| Compound | Symmetry | System | Method | Remark | Result |
|---|---|---|---|---|---|
| regular Si-N bond near the interface of Si<sub>3</sub>N<sub>4</sub>-covered polar Al<sub>0.25</sub>Ga<sub>0.75</sub>N faces | - | 1.1 Å into the amorphous Si3N4 from interface 2, the N face, (000-1), of Al0.25Ga0.75N against Si3N4, total charge 0, reaction: Si-N + H2O → Si-OH + H-N | RPBE | one path at one site in one model; the bonds that change differ from those named; an end point may not be fully relaxed; may include a change elsewhere in the stack; not checked against measurements | energy of the initial state relative to the neutral site alone and H2O in the gas 0.74 eV |
| fluorinated tetragonal (rutile) GeO<sub>2</sub>(110) with surface densities of 5.6 nm⁻² terminal F and 5.6 nm⁻² bridging F | - | etch step *GeF + HCl(g) → *GeF-Cl + H (on 1 O) (HCl splitting its H-Cl bond), 1.07 nm² cell | HSE06-D3(BJ)//r2SCAN+rVV10 | sensitive to the slab's thickness | calculated gap of the thin slab with its surface states (before the step) 4.05 eV; highest occupied level of the slab (before the step, relative to vacuum) -10.79 eV; lowest unoccupied level of the slab (before the step, relative to vacuum) -6.74 eV |
| HfO<sub>2</sub>(-111) (monoclinic, fluorinated surface, 18.3 F/nm²) | - | reaction Hf* + 4 F* + Si(CH3)3(OCH3)(g) → Hf vacancy + HfF3(OCH3)(g) + SiF(CH3)3(g) at a top Hf atom (originally bonded to 6 F; already out on the surface, 6.3 Å from its lattice site), in a rebuilt form of the surface, 1.31 nm² cell | r2SCAN+rVV10 | this method missed its lab check on which materials etch; the surface has many rebuilt forms, and lower ones may exist; the surface is metastable, as it has a lower form | overall reaction energy per atom removed 2.41 eV |
| amorphous multicomponent oxide with In, Ga and Zn cations in a mole ratio of 1:1:4 | - | In atom (with a share of the trapped electrons; neighbours O at 2.08, 2.15, 2.24, 2.41 and 2.48 Å; nearest metal Ga at 2.58 Å; 1.77 Å from the defect) at an O vacancy with one H 4.2 Å away (charge -1; as H on metal; the missing O was bonded to 1 In and 3 Zn; the metals nearest to the vacant site are Ga at 1.5 Å, In at 1.8 Å, Zn at 2.5 Å, Zn at 2.6 Å and Zn at 3.3 Å) | HSE06 on r2SCAN geometries | such values missed their lab check, which had only other elements; a learned potential made the glass; metals trap two of the electrons, and in HSE06 such forms are almost never as stable as charge +1 | quadrupole coupling C_Q of ¹¹⁵In 353 MHz; field-gradient asymmetry η 0.85 |
| unmodified nickel (111) | - | ordered monolayer of the alkyne C8H6 (R-C≡CH → RCC* + ½ H2, R = phenyl), 3.21 molecules per nm², 1 per cell | rev-vdW-DF2 | not checked against measurements; uncertain by about 0.2 μB | change in the ferromagnetic slab's spin moment on coating -1.2 μB per molecule |
| CH<sub>3</sub>CHCH<sub>2</sub>N(CH<sub>3</sub>)CH<sub>3</sub> adsorbed on the Al/Cu-terminated (101) surface of θ-CuAl<sub>2</sub> | - | - | rev-vdW-DF2 | - | shortest bond from adsorbate C to surface Al 2.04 Å; shortest bond from adsorbate N to surface Al 2.22 Å; longest C-C bond length within the adsorbate 1.54 Å; longest C-N bond length within the adsorbate 1.50 Å |
| wurtzite-structure BeO with 33.3% of its cation sites occupied by Zn | - | stress-free, one quasi-random Be32Zn16O48 cell, uniform polarization reversal through the layered hexagonal structure | DFT (LDA) | the same calculation in r2SCAN+rVV10 missed its lab check; real films switch at far lower fields | intrinsic coercive field from the path's steepest slope (forward) 39.8 MV/cm; intrinsic coercive field from the path's steepest slope (backward) 40.3 MV/cm |
| amorphous multicomponent oxide with In, Ga and Zn cations in a mole ratio of 3:2:1 | - | O atom (bonded to 4 In; 3.95 Å from the defect) at an O vacancy holding one H (charge +1; as H on metal; the missing O was bonded to 4 In; nearest metals In at 2.0 Å, In at 2.2 Å, In at 2.2 Å, In at 2.3 Å and Ga at 3.3 Å) | HSE06 on r2SCAN geometries | such values missed their lab check; a learned potential made the glass | quadrupole coupling C_Q of ¹⁷O 2.98 MHz |
| magnesium oxide | - | (V<sub>Mg</sub>–Ga<sub>Mg</sub>) defect complex, charge +2, spin 3/2, about C2v symmetry, nucleus: Mg with 6 O at 2.03 to 2.20 Å, 4.78 Å from the atom with the most spin, mean of 2 alike | DFT-HSE06 | the isotropic part lacks core polarization | principal ²⁵Mg hyperfine value (smallest in size) 1.00 MHz; principal ²⁵Mg hyperfine value (middle in size) 1.66 MHz; principal ²⁵Mg hyperfine value (largest in size) 1.66 MHz |
| bare non-crystalline Al<sub>2</sub>O<sub>3</sub> | - | C atom (in C4H12NSi; bonded to 3 H and N; one of 2 alike) of reacted SiMe3(NMe2) (split into C4H12NSi (on Al and O) and CH3 (on Al)), coverage 0.90 per nm² | PBEsol ΔSCF on r2SCAN+rVV10 geometries | not checked against measurements; one small patch, and a learned potential made the glass; other products may be lower | core-level C 1s binding-energy shift (relative to C bonded to 3 H and N in gaseous SiMe3(NMe2)) 0.50 eV |
| α-cristobalite SiO<sub>2</sub>(101) surface with 2.4 OSi(CH3)3 and 2.4 OH groups per nm² | - | C atom (in C5H5F3O2; bonded to 2 C and O) of reacted trifluoroacetylacetone (enol) (turned into C6H8F3O2 (with CH3 from the slab, on Si)), coverage 0.61 per nm² | PBEsol ΔSCF on r2SCAN+rVV10 geometries | its lab check passed, but had no case like this; one of several forms of this termination; other products may be lower | core-level C 1s binding energy (from the vacuum level of the adsorbate-free surface, calibrated to one measured line) 291.33 eV |
| monoclinic zirconia | - | (N<sub>O</sub>–Cl<sub>O</sub>) defect complex, charge -1, spin 1/2, on the O site with 4 Zr at a mean 2.21 Å and the O site with 3 Zr at a mean 2.09 Å, about C1 symmetry, nucleus: Zr with 7 O at 2.06 to 2.28 Å, 3.11 Å from the atom with the most spin | DFT-HSE06 | - | net spin on the atom (in its Voronoi cell) 0.174 electrons; net s spin on the atom (in its PAW sphere) 0.013 electrons; net p spin on the atom (in its PAW sphere) 0.001 electrons; net d spin on the atom (in its PAW sphere) 0.120 electrons; net f spin on the atom (in its PAW sphere) 0.001 electrons |
| clean InN(10-10) surface | - | reaction H2O(g) → OH* + H* (dissociative adsorption; OH goes to the In atom and H to the N atom) at two top atoms that face each other across a trough (bare In and bare N), 1.61 nm² cell | r2SCAN+rVV10 | this method missed its lab check on barriers; no saddle was found; the barrier from the intact adsorbed state is unknown | activation barrier (from the start of the path) 0.00 eV |
| perovskite-type BaZrO<sub>3</sub> co-doped on the Zr sublattice with 1 Y and 1 Ta per 8 formula units | - | lowest arrangement found, stress-free, space group P4/m, pseudocubic axes a ≤ b ≤ c | r2SCAN+rVV10 | this method missed its lab check | soft-mode frequency along a 93 cm-1; soft-mode frequency along b 93 cm-1; soft-mode frequency along c 113 cm-1; soft-mode share of the ionic permittivity along a 0.27; soft-mode share of the ionic permittivity along b 0.27; soft-mode share of the ionic permittivity along c 0.13 |
| product complex of the gas-phase silylation Ir(acac)3 + SiH4 → Ir(SiH3)(acac)2 + Hacac | - | singlet; Hacac: acetylacetone (enol), acac: acetylacetonate | PW6B95-D3(BJ)//ωB97X-D3(BJ) | not checked against measurements | enthalpy at 298 K relative to the separated reactants -26.6 kJ/mol |
| Si(110) surface with all other sites capped by H | - | band of the Ge-Si stretch of SiH2 bonded to C and Ge (one mode per cell) at the reacting site after the step SiH3CH3(g) → SiH2CH3* + H* (at two bonded surface atoms (bare Ge and bare Ge)), 1.3 nm² cell | r2SCAN+rVV10 | the product may have lower forms; less sure, as it couples to atoms that were held | harmonic wavenumber 337 cm-1; harmonic wavenumber with D in place of H 323 cm-1 |
| Si on Ga's site with added H near the interface of Si3N4 on the polar faces of GaN | - | 0.8 Å into the GaN from interface 1, the Ga face, (0001), of GaN against Si3N4 | DFT-HSE06 | one site in one model | net spin moment (charge state 0) 0.00 μB |
| amorphous multicomponent oxide with In, Ga and Zn cations in a mole ratio of 3:1:2 | - | O atom (bonded to 2 In and 1 Ga; 1.97 Å from the defect) at interstitial H (charge +1; as a hydroxyl; nearest metals In at 2.4 Å, In at 2.4 Å, Ga at 2.4 Å, Zn at 2.6 Å and Zn at 3.2 Å) | DFT-r2SCAN | not checked against measurements; a learned potential made the glass; without the cell's charged background, about 0.2 eV higher per unit of positive charge; with the core hole its sign may differ | initial-state O 1s binding-energy shift (relative to its element's mean in the defect-free film) -0.33 eV; initial-state O 1s binding-energy shift (relative to the same atom without the defect) 0.34 eV |
| zinc oxide | - | (N<sub>O</sub>–N<sub>O</sub>) defect complex, charge -1, Cs symmetry, local vibrational mode: the 3rd highest of 3 | DFT-r2SCAN | its lab check passed, but had no case like this; may lie within the host's longitudinal optical band | harmonic wavenumber 602 cm-1 |
| rutile (titanium dioxide) | - | (Mg<sub>Ti</sub>–Al<sub>Ti</sub>) defect complex, charge 0, spin 1/2, about C1 symmetry, nucleus: O with 1 O at 1.33 Å, 1 Al at 1.94 Å, 1 Mg at 2.29 Å and 1 Ti at 2.63 Å, 1.33 Å from the atom with the most spin | PBEsol on HSE06 geometries | a lower, rearranged state exists | isotropic ¹⁷O hyperfine coupling a -19.7 MHz; axial ¹⁷O hyperfine coupling b (A∥ = a + 2b) -63.3 MHz; net spin on the atom (in its Voronoi cell) 0.364 electrons |
| Rh_2 cluster on the clean IrO<sub>2</sub>(110) surface | - | lowest heaped or upright form | r2SCAN+rVV10 | the thin slab distorts | shortest Rh-Rh distance within the cluster 2.24 Å; shortest distance to a surface O atom 2.02 Å; net Bader charge on the cluster 0.76 e; net Hirshfeld spin moment on the cluster 3.5 μB; adhesion energy against the free cluster frozen in this shape (positive if bound) 2.81 eV |
| amorphous InGaZnO<sub>4</sub> quenched at 3 K/ps | - | Ga atom (bonded to 4 O; 2.74 Å from the defect) at an O vacancy (charge +2; the missing O was bonded to 3 Ga; nearest metals Ga at 1.6 Å, Ga at 2.1 Å, Ga at 2.7 Å, Ga at 2.7 Å and In at 3.2 Å) | DFT-r2SCAN | such values missed their lab check; a learned potential made the glass; includes a lasting rearrangement of the glass | quadrupole coupling C_Q of ⁷¹Ga 20.9 MHz; field-gradient asymmetry η 0.67 |
| [Hf(C<sub>2</sub>H<sub>3</sub>O<sub>2</sub>)<sub>2</sub>(OH)<sub>3</sub>(H<sub>2</sub>O)]⁻ in aqueous solution | - | pentagonal bipyramidal, singlet, ligand bound by 3 carboxyl O; ligand, in any protonation state: acetate | B3LYP-D4/C-PCM with no outer waters | - | O-H bond length of the most positive H 0.970 Å; zero-point energy 426.2 kJ/mol; coordination number of Hf 7 |
| (Al, P) co-doped monoclinic HfO<sub>2</sub> (P21/c) with 3.12% Al and 3.12% P on the cation sites | - | stress-free, one quasi-random Hf30AlPO64 cell | HSE06 on r2SCAN+rVV10 geometries | not checked against measurements; a more distorted form of the stress-free polar phase is lower | energy relative to the polar Pca21 phase -71.0 meV per formula unit |
| non-crystalline In-Ga oxide of metal composition In:Ga = 1:5 | - | O atom (bonded to 3 Ga at 1.83 to 1.94 Å), defect-free, quenched sample 6 | r2SCAN with semicore states | such values missed their lab check; a learned potential made the glass | quadrupole coupling C_Q of ¹⁷O 5.65 MHz |
| polar orthorhombic ZrO<sub>2</sub> (space group Pca2_1) with 9.38% of the cations replaced by Sc and 9.38% by V | - | stress-free, one quasi-random Zr26Sc3V3O64 cell, lowest unconstrained path found for polarization reversal in 32 formula units | r2SCAN+rVV10 | - | volume per cation site (at the transition state) 33.75 Å³; calculated band gap (at the transition state) 2.49 eV |
| amorphous HfO<sub>2</sub> surface at a coverage of 6.7 OH per nm² | - | C atom (bonded to 3 H and Si; one of 3 alike) of intact adsorbed SiMe3(OH), coverage 0.84 per nm² | HSE06 ΔSCF on r2SCAN+rVV10 geometries | its lab check passed, but had no case like this; one small patch, and a learned potential made the glass | core-level C 1s binding energy (from the vacuum level of the adsorbate-free surface, calibrated to one measured line) 288.89 eV |
| gas-phase reaction Ti(OH)<sub>3</sub>Cl + H<sub>2</sub>O → Ti(OH)<sub>4</sub> + HCl | - | - | transition-state theory with Eckart tunneling on CCSD(T)//ωB97X-D3(BJ) | the same calculation in ωB97M-V missed its lab check on rates; its basis overbinds saddles with such heavy atoms, so the barrier is probably too low | log10 of the rate constant in cm³ molecule⁻¹ s⁻¹ (100 °C, high-pressure limit) -17.7; log10 of the rate constant in cm³ molecule⁻¹ s⁻¹ (200 °C, high-pressure limit) -16.9; log10 of the rate constant in cm³ molecule⁻¹ s⁻¹ (300 °C, high-pressure limit) -16.3; log10 of the rate constant in cm³ molecule⁻¹ s⁻¹ (400 °C, high-pressure limit) -15.9 |
| bixbyite indium oxide | - | point defect Au<sub>In</sub>, on the In site with 6 O neighbours at a mean 2.18 Å, net spin 1 μB at charge +1 and 0 μB at charge 0, in a metastable form at charge 0 | HSE06 + one-dimensional multiphonon theory | one charge is never the lowest (negative U); the host also self-traps holes; such values missed their lab check badly, and real capture can be far faster | direct multiphonon capture cross-section at 300 K (hole capture at charge 0) 2.8e-16 cm²; direct multiphonon capture cross-section at 150 K (hole capture at charge 0) 1.9e-16 cm²; direct multiphonon capture cross-section at 450 K (hole capture at charge 0) 3.7e-16 cm²; direct multiphonon capture coefficient at 300 K (hole capture at charge 0) 1.4e-09 cm³/s; activation energy of the capture cross-section near 300 K (hole capture at charge 0) 0.02 eV |
| rhenium | P6<sub>3</sub>/mmc | O–vacancy complex | DFT-r2SCAN | not checked against measurements | log10 of the vacancies per host atom needed to trap half of the O (100 °C) -29.1; log10 of the vacancies per host atom needed to trap half of the O (400 °C) -16.3; log10 of the vacancies per host atom needed to trap half of the O (800 °C) -10.4 |
| gas-phase protonolysis TS for TaH(CH<sub>3</sub>O)<sub>4</sub> + H<sub>2</sub> → TaH<sub>2</sub>(CH<sub>3</sub>O)<sub>3</sub> + CH<sub>3</sub>OH | - | singlet path | ωB97X-D3(BJ) | - | H-O distance (forming bond) 1.23 Å; H-O Mayer bond order (forming bond) 0.39 |
| thermal ALD of TaN on N-terminated ε-TaN(10-11) from Ta(N(CH3)2)5, then NH3, then H2 | - | doses: 10 Pa for 2 s then 100 Pa for 10 s then 100 Pa for 10 s, with 5 s purges | a mean-field microkinetic model on rev-vdW-DF2 (worse than guessing on published processes) | this model missed its lab check; the model lacks some of a nitride's states, so a lack of growth may be false; the model has no sink for the precursor's carbon, so any that stays limits growth; no growth of TaN; that may be false, as this functional puts deposition too far uphill; the amount may depend on the film's assumed reach | net N growth per cycle (300 °C) 0.00 atoms/nm²; net Ta growth per cycle (300 °C) 0.00 atoms/nm²; net N growth per cycle (400 °C) 0.040 atoms/nm²; net Ta growth per cycle (400 °C) 0.038 atoms/nm² |